disilicon carbide (Si2C) in Cm, point defect N(C) (site 3 of 4), dopant: N, 8.33% / DFT (r2SCAN) / a 14.63 angstrom / b lattice parameter 3.293 angstrom / lattice parameter c 7.247 angstrom / mean nearest-neighbor distance d_NN of the dopant site 1.588 angstrom / relative change in mean atomic volume -0.513 %
delta-AuSn in P63/mmc, Mg substituting for Sn, 1 in 16 / DFT (r2SCAN) / a 4.340 angstrom / lattice parameter c 5.591 angstrom / mean dopant–neighbour distance over the 6 closest atoms 2.840 angstrom / relative change in mean atomic volume -1.048 %